First-principles data

formula; symmetry; system; functional; volume [Å³/atom]
Cd5S2Se2Te; I-4m2; at 0.5 GPa; Stillinger-Weber (force field); 27.4